Ge2Si5 in R3m | PET-OMAD-S (machine-learned potential) | volume: 20.7 Å³/atom